hydroxylated (101) face of α-cristobalite SiO2 with 4.9 OH nm⁻² present as single silanols, loss peak (mostly the O-H stretch of weakly hydrogen-bonded OH bonded to Si; the lower in wavenumber of 2 such) in the infrared difference spectrum (after less before, reacting groups only, field normal to the surface, 20 cm-1 line width) of the step O-H* + HfCp(NMe2)3 → O-Hf(C5H5)(NMe2)2* + HNMe2, A_cell = 1.6 nm²; r2SCAN+rVV10 (remark: such values missed their lab check in r2SCAN+rVV10; the product may have lower forms); harmonic vibrational wavenumber ν̃ 3697 cm-1